* a-HfO$_{2}$ surface, F surface density 6.7 nm⁻², ligand transfer F* + SiBr4 → Br* + SiFBr3, which hands Br to a top Hf atom (originally bonded to 5 F and 1 O), periodic surface cell, 1.19 nm² in area: transition-state theory on ωB97M-V//r²SCAN+rVV10 (remark: r2SCAN+rVV10 missed its lab check on barriers; a higher saddle may lie on the way; one patch of a glass that a learned potential made; the barrier may be largely the molecule's release from another site; the surface is metastable, as it has a lower form) log10 of the rate of passing over the activation barrier in s⁻¹ per available site, gas reactant at 1 Torr, 150 °C -1.5, log10 of the rate of passing over the activation barrier in s⁻¹ per available site, gas reactant at 1 Torr, 250 °C -1.3, log10 of the rate of passing over the activation barrier in s⁻¹ per available site, gas reactant at 1 Torr, 350 °C -1.1, log10 of the unimolecular rate constant in s⁻¹ at 150 °C, adsorbed state to transition state 1.4, log10 of the unimolecular rate constant in s⁻¹ at 250 °C, adsorbed state to transition state 3.3, log10 of the unimolecular rate constant in s⁻¹ at 350 °C, adsorbed state to transition state 4.6
* amorphous Al2O3 with 7.2 OH per nm², N atom (bonded to 2 C, and to Al of the surface) of intact adsorbed imidazole, coverage 0.90 per nm²: r²SCAN on r²SCAN+rVV10 geometries (remark: one small patch, and a learned potential made the glass; the surface is metastable, as it has a lower form) N Bader charge (ground state) -1.42 e, QTAIM charge of N in the presence of the core hole, including the hole's charge -1.24 e, Bader electron gain ΔN of the adsorbate in response to core ionization (overestimates the transferred charge) 0.10
* InF$_{3}$ (01$\bar{1}$2) surface, reaction InBr* + F* + HBr(g) → InBr2* + HF(g) at a top In atom (originally bonded to 6 F), periodic surface cell, 1.17 nm² in area: HSE06-D3(BJ)//r²SCAN+rVV10 (remark: not checked against measurements; a state may be metastable) energy of reaction for ligand uptake -0.21 eV
* S at the coincidence interface of Ir(111) with TiN(001), one solute atom per 1.02 nm², matched at 16:11 surface cells, rotated by 4.3°, TiN strained by 3.6% and 0.3%: PBEsol (remark: the same calculation in r2SCAN missed its lab check; an idealized interface, with no sites tried inside the TiN) change in Griffith work of interfacial separation per solute atom (Rice-Wang, negative if embrittling), solute on the iridium fracture surface -3.37 eV
* carbon-doped oxide (SiCOH) with two CH3 for every three Si (amorphous Si$_{27}$C$_{18}$O$_{45}$H$_{54}$ model), reaction Si-CH3 + NH3 → Si-NH2 + CH4 of one molecule with one Si-CH3 bond, in the reacted structure, from one site chosen for its low-lying saddle point, scissile bond 1.83 Å, target Si with a first shell of 3 O and 1 C, leaving C with 3 H and 1 Si at 110°, 110° and 112° to the scissile bond: r²SCAN+rVV10 (remark: the glass is a bond-switching model) separation between the Si under attack and the incoming molecule's N 1.68 Å
* dimerized Si(100) (2×1) with a monolayer of H, one on each dimer atom, C atom (in C6H15O3Si; bonded to 2 H, O and C; one of 3 alike) of the adsorbed product of the step Si-H* + Si(OEt)4 → Si-Si(OEt)3* + EtOH, coverage = 0.85/nm2: HSE06 ΔSCF on r²SCAN+rVV10 geometries (remark: its lab check passed, but had no case like this; the product may have lower forms) C 1s core-level binding energy (CLBE, from the surface's pre-adsorption vacuum level, aligned to one measured peak) 291.09 eV
* beta-N$_{4}$Si$_{3}$, substitutional arsenic on the nitrogen site, most stable geometry for each charge state: DD-r²SCAN (remark: its two charges lie on unlike sites or axes; not checked against measurements) E(2+/0) - E$_{VBM}$ 2.15 eV, pressure dependence of the (+2/0) level above E$_{V}$, d(E$_{T}$ − E$_{V}$)/dP -7 meV/GPa, pressure coefficient of E$_{C}$ − ε(+2/0) 21 meV/GPa
* cyclo[CH(SiI3)CHCHCHCH] adsorbed on Si-terminated hexagonal MoSi2(10-11): optB88-vdW//rev-vdW-DF2 (remark: the same calculation in rev-vdW-DF2 missed its lab check on binding energies) harmonic ΔG$_{ads}$ at 200 °C, 10 Pa -0.12 eV, harmonic ΔG$_{ads}$ at 300 °C, 10 Pa 0.20 eV, harmonic ΔG$_{ads}$ at 400 °C, 10 Pa 0.52 eV
* [Ge(HO$_{2}$)$_{3}$(OH)$_{3}$]2- in aqueous media, octahedral, singlet, ligand bound by 3 O, protonated at O ×3; ligand, in any protonation state: peroxide: B3LYP-D4/C-PCM with no outer waters d$_{min}$(Ge–O_ligand) 1.926 Å, longest bond length from Ge to the ligand's O 1.979 Å, length of the shortest Ge–OH bond 1.876 Å, d$_{max}$(Ge–OH) 1.897 Å
* gas-phase dissociative ionization e⁻ + Ru(allyl)2 → Ru(allyl)⁺ + allyl + 2 e⁻: PBE0-D3(BJ)//ωB97X-D3(BJ) (remark: not checked against measurements; a ground state's spin is unsure) thermochemical threshold E$_{th}$(0 K) 9.55 eV
* Gd-doped polar orthorhombic Hf$_{0.5}$Zr$_{0.5}$O$_{2}$ (Pca2₁) with Gd on 6.25% of cation sites and charge-compensating vacancies on 1.56% of O sites, epitaxial constraint: polar phase (001), biaxial strain -3%, orientation of lowest energy for this phase, 1 SQS, Hf$_{15}$Zr$_{15}$Gd$_{2}$O$_{63}$: HSE06 on r²SCAN+rVV10 geometries (remark: not checked against measurements) film energy relative to the polar orthorhombic phase (Pca2_1) film -63.8 meV per formula unit
* PPd$_{5}$Sn (space group P4/mmm, No. 123): r²SCAN + Boltzmann transport with electron-phonon scattering (remark: this method missed its lab check on Hall coefficients for a constant mean free path) ordinary Hall effect (OHE) coefficient in a weak a-axis magnetic field at 295 K (negative for electrons) 1.22 ×10⁻¹⁰ m³/C, ordinary Hall resistivity per unit field ρ$_{H}$/B at 295 K for weak B along c (negative for electron-like conduction) -3.05 ×10⁻¹⁰ m³/C, low-field ordinary Hall constant at 295 K, averaged over field directions (positive if hole-like) -0.205 ×10⁻¹⁰ m³/C
* reaction Ru(CH2CHCHCH2)(PhEt)* + O* → Ru(CH2CHCHCH2)* + cyclo[C(CH2CH3)(O)CHCHCHCHCH]* on Ru(0001), PhEt: ethylbenzene: RPBE//rev-vdW-DF2 (remark: the path may rise further; only an estimate, as no saddle converged) barrier height from the separately adsorbed reactants 1.44 eV
* O vacancy with added N near the interface of SiO2 on Si0.5Ge0.5(001) strained to Si, located in Si$_{0.5}$Ge$_{0.5}$, interface 1 at a distance of 0.3 Å: TASK (remark: one site in one model; one charge is only metastable; the same calculation in HSE06 missed its lab check) thermodynamic charge transition level ε(0/-1) referenced to the Si$_{0.5}$Ge$_{0.5}$ valence band maximum -0.48 eV
* the reaction cyclo[CH2CHCHCHCHCH]* → C6H6* + H* on Rh(111) precovered with 7.9 CO per nm², 1.01 nm² cell: optB88-vdW//rev-vdW-DF2 (remark: the same calculation in rev-vdW-DF2 missed its lab check on clean surfaces' barriers) E$_{TS}$ − E$_{IS}$, with the adsorbed reactant as initial state 0.41 eV, reverse E$_{a}$ relative to isolated adsorbed products 0.96 eV, transition-state energy relative to that on the clean surface, both referenced to the gas phase 0.74 eV
* AlCl3 adsorbed on the Mo(110) surface: optB88-vdW//rev-vdW-DF2 (remark: the same calculation in rev-vdW-DF2 missed its lab check; some starts fell apart, so it may be short-lived) adsorption energy E$_{ads}$ (negative = bound) -2.43 eV, formation energy E$_{f}$ with respect to solid aluminum and gaseous HCl and H$_{2}$ -5.72 eV
* GaSb (space group F$\bar{4}$3m, No. 216), coherent twin boundary with (111) as the twin plane, rotational twin, out-of-plane strain of −3%, with the work done against the resulting stress, held constant, included: r²SCAN (remark: not checked against measurements) fault energy per unit area 30.3 mJ/m²
* Mn single atom on defective free-standing 1H-WSe$_{2}$ monolayer with a four-atom vacancy (1 W + 3 neighbouring Se) cut from the upper side: HSE06+rVV10 on r²SCAN+rVV10 geometries (remark: not checked against measurements; leaving the opening costs more) through-layer migration barrier for an atom landing on the upper face, relative to its landing site 0.05 eV, out-of-plane diffusion barrier across the sheet from the bottom side, from the landing site 0.01 eV
* bare W(110), reaction HfI4 → HfI3* + I* at a full inhibitor layer of butylphosphonic acid (bound by BuPO3H2 → PC4H10O3* + ½ H2; 5.4 per nm²), 1.48 nm² cell: r²SCAN+rVV10 (remark: not checked against measurements; from a constrained structure, not a true saddle) ΔE$_{TS}$ (vs. separated reactants) 7.39 eV, E$_{a}$ from the adsorbed state 8.01 eV, TS energy on the inhibited surface relative to that on the uninhibited surface, each at its best site 12.59 eV
* gas-phase oxidative addition MoCp(CO)(NO) + CH4 → MoH(CH3)Cp(CO)(NO): PW6B95-D3(BJ)//ωB97X-D3(BJ) (ωB97X-V for some structures) (remark: the same calculation in ωB97M-V missed its lab check on activation energies) H(TS) − ΣH(isolated starting reactants) at 298 K for step 2 of 2 on the singlet path 1.6 kJ mol⁻¹
* amorphous In$_{2}$O$_{3}$ (a-In$_{2}$O$_{3}$), In atom (bonded to 5 O at 2.09 to 2.17 Å) (the lower in coupling of 2 such), melt-quench model no. 3, without defects: r²SCAN with semicore states (remark: such values missed their lab check, which had only other elements; a learned potential made the glass) ¹¹⁵In NQCC (C_Q) 147 MHz
* single Sr adatom on a free-standing pristine 1T-SnS$_{2}$ monolayer: rev-vdW-DF2 on r²SCAN+rVV10 geometries (remark: the same calculation in r2SCAN+rVV10 missed its lab check) E$_{ads}$ at the most favorable site, referenced to the isolated atom, positive for binding 4.11 eV, relative energy of the permeation transition state (reference: isolated atom) -1.69 eV
* tetragonal P42/nmc phase of Hf$_{0.5}$Zr$_{0.5}$O$_{2}$ with Gd (6.25% of cation sites) and Ti (3.12% of cation sites), charge-balanced by vacancies on 1.56% of the O sublattice, fully relaxed, single Zr$_{15}$Hf$_{14}$Gd$_{2}$TiO$_{63}$ SQS: LDA (remark: not checked against measurements) shortest axis of the pseudocubic unit cell 5.039 Å, median of the three pseudocubic lattice parameters 5.039 Å, longest cell edge in the pseudocubic setting 5.092 Å
* gas-phase reaction MoOF4 + SiCl(OSiH3)3 → MoOClF3 + SiF(OSiH3)3, second reactant: a molecular model of a chloride; surface modeled: silica: ωB97X-D3(BJ) distance between the Mo and F atoms of the reacting bond in the first reactant 1.84 Å, Mayer bond index for the Mo-F bond that reacts in the first reactant 0.90, Hirshfeld charge of Mo in the first reactant 1.13 e, Si–Cl bond length (reacting bond, second reactant) 2.06 Å, BO_Mayer(Si–Cl) of the reacting bond in reactant 2 1.12, Si Hirshfeld charge (reaction site, second reactant) 0.57 e
* amorphous SiBCN network in which 8% of the atoms are hydrogen (simulation cell Si$_{28}$B$_{24}$N$_{54}$C$_{8}$H$_{10}$), reaction B-C + H2 → B-H + H-C of one molecule with one B-C bond, search over bonds of this kind, lowest result: rev-vdW-DF2 on r²SCAN+rVV10 geometries (remark: the same calculation in r2SCAN+rVV10 missed its lab check on reaction energies; the glass is a bond-switching model; this glass's gap and easiest reactions may be those of defects; the attacked bond doesn't fully break) overall reaction energy from the free gas molecule and guest-free glass to the product (negative if downhill) -1.32 eV
* Co(CH$_{2}$CHCH$_{2}$)(CO)$_{2}$* dissociation into Co(CH$_{2}$CHCH$_{2}$)(CO)* and CO* on Co(0001): RPBE//rev-vdW-DF2 (remark: the saddle has no imaginary mode on a rigid slab) E$_{TS}$ − E$_{IS}$, with the adsorbed reactant as initial state 0.27 eV
* a shorted capacitor of tetragonal (P4mm) PbTiO3 (001) between Pt(001) electrodes, 17 cation planes thick, ending in PbO, fcc Pt strained to fit the film, abrupt single-domain model, with Sr in place of all the outermost cations at its top interface, polarized toward the top interface, planes counted from the interface that the polarization points away from: r²SCAN+rVV10 (remark: not checked against measurements) electronic density of states D(E$_{F}$) in cation layer 1 0.12 per eV per cation, electronic density of states D(E$_{F}$) in cation layer 2 0.043 per eV per cation, electronic density of states D(E$_{F}$) in cation layer 3 0.0053 per eV per cation, electronic density of states D(E$_{F}$) in cation layer 4 0.0027 per eV per cation, electronic density of states D(E$_{F}$) in cation layer 5 0.00014 per eV per cation, electronic density of states D(E$_{F}$) in cation layer 6 0.00016 per eV per cation
* non-crystalline In–Ga–Zn oxide with [In]:[Ga]:[Zn] = 1:2:1, O atom (bonded to 1 In and 2 Ga; 1.82 Å from the defect) at interstitial H (charge -1; as a hydroxyl; nearest metals Ga at 2.5 Å, Ga at 2.6 Å, Zn at 2.6 Å, In at 2.8 Å and Ga at 2.8 Å): LAK on r²SCAN geometries (remark: such values missed their lab check; a learned potential made the glass; it may ionize in a larger cell; metals trap two of the electrons, and in HSE06 such forms are almost never as stable as charge +1) oxygen-17 quadrupolar coupling C_Q 3.79 MHz
* gaseous [CoBr2]2: ωB97M(2)//PBE0-D3(BJ) (remark: a ground state's spin is unsure) energy of the septet relative to the singlet 4.0 kJ/mol
* SiH$_{2}$Cl* → SiH$_{2}$* + Cl* on Si-terminated HfSi(210) (b < c < a): r²SCAN+rVV10//rev-vdW-DF2 (remark: the same calculation in rev-vdW-DF2 missed its lab check) E$_{TS}$ − E$_{IS}$, with the adsorbed reactant as initial state 0.05 eV
* rutile (O$_{2}$Ti), substitutional tin on the titanium site: HSE06 lowest value of q among the stable charge states 0.00 e
* dissociation of adsorbed SiFI3 into adsorbed SiI3 and an adsorbed F atom on Si-terminated IrSi(011) (axes b < a < c): RPBE//rev-vdW-DF2 (remark: not checked against measurements) ΔE$_{r}$ (each adsorbed species calculated separately) -1.56 eV